Computed values

| crystal | space group | system | method | remark | result |
|---|---|---|---|---|---|
| clean β-Ga$_2$O$_3$ (010) surface after reconstruction | - | recoil ejection of Ga from the surface, PKA: Ga, 4 Ga-O bonds to the surface, depth 0.29 Å below the highest atom, polar angle 50° from the outward normal, random unblocked azimuth, 1.37 nm² cell, 0 K | r2SCAN | not checked against measurements | vertical dissociation energy for removing a neutral gallium atom at fixed geometry 11.19 eV |
| monoclinic HfO$_2$(001) hydroxylated to 7.6 bridging OH/nm² | - | reaction O-H* + O-Si(SiCl3)Cl2* → (O)2Si(SiCl3)Cl* + HCl (later ligand exchange; following O-H* + Si2Cl6 → O-Si(SiCl3)Cl2* + HCl; the grafted Si is bonded to two O and one OH of the surface; SiCl3 = trichlorosilyl), cell area 1.06 nm² | HSE06-D3(BJ)//r2SCAN+rVV10 | r2SCAN+rVV10 missed its lab check on barriers; the products lie above the transition state; the saddle covers only part of the step; the saddle may be that of another motion | barrier height ΔE‡ 1.31 eV |
| NbC | Fm-3m | Ag migration by the vacancy mechanism, on C's site, paired with a vacancy of C | r2SCAN | this method missed its lab check | activation energy of diffusion at a fixed vacancy concentration 3.13 eV |
| H elimination from adsorbed Si$_2$H$_6$ to adsorbed SiH$_3$SiH$_2$ on Si-terminated PtSi(011) (lattice axes b < a < c) carrying 6.3 Cl/nm² | - | supercell area of 1.58 nm² | RPBE//rev-vdW-DF2 | the reactant is unbound in this method, so this means little | intrinsic activation energy of the surface step, from the adsorbed reactant 1.23 eV |